Calculated properties

Formula & Space group & Theory & Longest distance from Ra to its first shell of neighbours [Å] \\
\hline
RaAlInTe$_{4}$ & #23 & HSE06 & 3.730 \\